First-principles data

crystal & space group & functional & density of states at the Fermi level [per eV per atom] \\
\hline
HfMg$_{30}$CaO$_{32}$ & P4/mmm & r²SCAN & 0.065 \\
Cu$_{3}$Sc$_{5}$ & P4/mmm & r²SCAN & 0.78 \\
Sc3Sn & Pmmn & r²SCAN & 0.43 \\
MoWVTa & F$\bar{4}$3m & r²SCAN & 0.85 \\
Sn$_{3}$Ag$_{2}$Sr$_{2}$ & C2/m & r²SCAN & 0.48 \\
BaPd2SnP & P4/nmm & r²SCAN & 0.51 \\
BiSc$_{2}$P & R$\bar{3}$m & r²SCAN & 0.27 \\
AlInSr & Pnma & r²SCAN & 0.21 \\